First-principles data

| Crystal | Symmetry | Method | Result |
|---|---|---|---|
| tetragonal HfZrRu₂Co₈ | P4̄m2, tetragonal | PET-OMat-S (machine-learned potential) | mixing enthalpy with respect to F4̄3m ZrRuCo₄ and F4̄3m HfRuCo₄ -0.214 meV/atom |
| orthorhombic In₃Te | Pnma, orthorhombic | PBEsol | enthalpy of formation -0.1 eV per atom |